DFT results

At the RPA@r²SCAN level, Hf₂LaNaO₆ in R3, #146 (remark: doubtful: it includes the strain energy of another functional's geometry) shows a formation energy from the elements of -3.49 eV/atom.

According to rVV10, Hf₂S₃SnTe₃ in P3m1, #156 has a formation energy from the elements of -0.86 eV/atom.

At the DFT (LDA) level, Ni₂PtZn in I4̄m2, #119 shows a formation energy from the elements of -0.23 eV/atom.

According to vdW-DF-cx, LiRuSbZr in F4̄3m, #216 has a formation energy from the elements of -0.61 eV/atom.

At the PET-OMat-S (machine-learned potential) level, MoRhPt2Al4 in P4mm shows a formation energy from the elements of -0.73 eV/atom.

At the DFT (LDA) level, Ga₃P₃Se₂Te₄ in P1̄, #2 shows a formation energy from the elements of 0.00 eV/atom.

At the r²SCAN+SOC level, MoTa₂W₂ in I4mm, #107 (remark: doubtful: it includes the strain energy of another functional's geometry) shows a formation energy from the elements of -0.13 eV/atom.

According to DFT-PBEsol, Rb₂S₄SnSr in I4̄2m, #121 has a formation energy from the elements of -1.22 eV/atom.

At the rMS-RPBEl level, N₆Ta₄VZr in P6̄, #174 shows a formation energy from the elements of -1.05 eV/atom.

According to r²SCAN+D3(BJ), AsCa₂ClMg₂S₂ in Imm2, #44 has a formation energy from the elements of -1.83 eV/atom.

At the revTPSS level, AlNbO4 in P21212 (remark: doubtful: it includes the strain energy of another functional's geometry) shows a formation energy from the elements of -2.76 eV/atom.

According to DFT (LDA), Ni₆TaTl in P4/mmm, #123 has a formation energy from the elements of -0.18 eV/atom.

According to DFT-r2SCAN, Be₂GaLiSe₄ in I4̄2m, #121 has a formation energy from the elements of -0.96 eV/atom.

According to N12, Ni₂Zn₃Zr in P6/mmm, #191 has a formation energy from the elements of -0.35 eV/atom.

At the PET-OMAD-S+D3(BJ) (machine-learned potential) level, Al₂GaIn₃Sb₆ in P4̄m2, #115 shows a formation energy from the elements of -0.01 eV/atom.

At the r²SCAN+SOC level, Ge₂Mo₅Zr in P4̄m2, #115 shows a formation energy from the elements of -0.21 eV/atom.